We ran r2SCAN+rVV10 on a Pt atom (bonded to 8 C) of intact adsorbed Pt(MeCp)Me3 on OH-terminated m-ZrO₂(-111) (4.5 bridging OH nm⁻²) (coverage 0.75 per nm²) and found that its shortest Pt-C bond distance is 2.05 Å, its largest bond length d(Pt–C) is 2.37 Å and its height relative to the topmost heavy atom of the surface before adsorption is 3.5 Å.